Q: What does GLLB-SC give for CdSnI₄ (C2/m, No. 12)?
A: The calculated energy band gap is 2.41 eV.